Computed values

At the r²SCAN+rVV10//rev-vdW-DF2 level, Ir(CH3C(O)CHC(CH2)O)(CO)2 adsorbed on Si-terminated IrSi(011) (axes b < a < c) (remark: the same calculation in rev-vdW-DF2 missed its lab check; a bond is so stretched that an adsorbate may be little more than its pieces) shows a ΔEf [Ir(s), CH4(g), H2O(g), H2(g) reference] of 7.69 eV.
At the PBE0-D3(BJ)/SMD//B3LYP-D4 level, the aq. reaction producing CH3COOH + GeH3(OH) from CH3C(O)OOH + GeH4 (1 molar in pure water, molecules treated as undissociated, explicit solvent omitted) (remark: checked against only a few measurements) shows a ΔG_rxn at 25 °C of -352.1 kJ/mol.
At the HSE06 on r²SCAN geometries level, an O atom (bonded to 4 In at 2.16 to 2.28 Å) in reduced-density amorphous InGaZnO4 (ρ = 5.24 g cm⁻³) (defect-free quenched configuration #8) (remark: such values missed their lab check; a learned potential made the glass) shows a ¹⁷O quadrupolar coupling constant C_Q of 1.73 MHz.
According to RPBE ΔSCF on r²SCAN+rVV10 geometries, a C atom (bonded to H, O and 2 C) of intact adsorbed iPrOH on structurally distorted (100)-oriented cubic TaN with a bare surface (θ = 0.65 nm⁻²) (remark: not checked against measurements; the thin slab distorts; the surface is metastable, as it has a lower form; the slab is probably too thin, so it may be 0.4 eV off; the hole is probably overscreened in this small cell) has a core-level C 1s binding-energy shift (relative to C bonded to H, O and 2 C in gaseous iPrOH, after adding the adsorbate-free surface's work function) of -1.29 eV.
At the HSE06 on r²SCAN geometries level, an In atom (bonded to 5 O and 1 H; to 6 O without the defect; 2.13 Å from the defect) at an O vacancy holding two H (charge 0; as two H on metals; the missing O was bonded to 2 In, 1 Ga and 1 Zn; nearest metals Ga at 2.0 Å, In at 2.4 Å, Zn at 2.4 Å, In at 2.5 Å and In at 3.2 Å) in non-crystalline In–Ga–Zn oxide with [In]:[Ga]:[Zn] = 4:1:1 (remark: such values missed their lab check, which had only other elements; a learned potential made the glass) shows a QCC C_Q for In-115 of 249 MHz.
According to DFT-PBEsol, perovskite SrTiO3 with 5 Ba for Sr in 8 formula units (one quasi-random cell, stress-free, space group Cm, pseudocubic axes a ≤ b ≤ c, single domain at 0 K and fixed strain) (remark: the same calculation in r2SCAN+rVV10 missed its lab check; functionals disagree over twofold along one direction; the cell is polar, so this may be a frozen ferroelectric's response; omits the quantum motion that keeps real SrTiO3 non-polar) has an average static dielectric constant of 91.9, an a-axis static dielectric constant of 94.6, a static relative permittivity along the b axis of 90.5 and a static relative permittivity along the c axis of 90.5.
At the DD-r²SCAN level, a vacant titanium site in anatase (titanium dioxide) (ground-state configuration in each charge state) (remark: a doubtful state; the supercell may bias an open shell's anisotropy; not checked against measurements) shows a dE_f/dε for biaxial strain in the (001) plane, tension positive, q = 0 of -28 meV/%, a strain derivative of the defect formation energy for uniaxial stress along [100] (tensile strain positive), charge state 0, minimum over defect orientations of -19 meV/% and a strain derivative of the defect formation energy for uniaxial stress along [100] (tensile strain positive), charge state 0, maximum over defect orientations of -4 meV/%.
At the DD-PBE0 level, O interstitial in an amorphous In-Ga mixed oxide (In:Ga = 3:1 by moles of metal) (site that forms a peroxide in charge state 0, with one O bonded to Ga at 2.07 Å and In at 2.25 and 2.61 Å and the other to In at 2.05 and 2.19 Å, EF at the CBM, referenced to ½O2) (remark: a learned potential made the glass; not checked against measurements, and a related check on crystals missed; a single hole may be bound too weakly; one site in one model) shows a formation energy in charge state -1 of 0.37 eV.
According to DFT-HSE06, an oxygen–aluminum divacancy in theta-aluminum oxide (charge -2, spin 1/2, on the Al site with 4 O at a mean 1.77 Å and the O site with 3 Al at a mean 1.83 Å, about Cs symmetry, nucleus: Al with 4 O at 1.75 to 1.81 Å, 3.29 Å from the atom with the most spin) (remark: the isotropic part lacks core polarization) has an a_iso(²⁷Al) of 24.9 MHz and a b(²⁷Al) = (A∥ − A_iso)/2 of 1.41 MHz.
At the DFT (LDA) level, polar o-Hf0.5Zr0.5O2 co-doped on the cation sublattice with Ge (6.25%) and Ti (6.25%) (unstressed, one Hf14Zr14Ge2Ti2O64 special quasi-random structure, single-domain, long axis labelled 1, positive 3 along the polarization relative to the fluorite parent phase) (remark: not checked against measurements; uncertain, as one strain is very soft) shows a piezoelectric coefficient d31 of -5.8 pm/V, a piezoelectric coefficient d32 of -2.7 pm/V, a piezoelectric coefficient d15 of -5.1 pm/V and a piezoelectric coefficient d24 of 11.5 pm/V.
According to DD-RSH-CAM, an interstitial silicon atom in YAG (YAG) (Ia-3d, No. 230) (remark: a lower state may be missing; the host's gap may be too wide; this method missed its lab check) has a transition level (4+/2+) above Ev of 5.08 eV, a transition level (4+/2+) below Ec of 3.01 eV, a transition level (2+/0) above Ev of 6.37 eV and a transition level (2+/0) below Ec of 1.72 eV.
According to CCSD(T)//ωB97X-D3(BJ), the gas-phase dissociative electron attachment e⁻ + CuMe2 → CuMe⁻ + CH3 (remark: not checked against measurements) has a reaction threshold energy from thermochemistry at 0 K of 0.71 eV.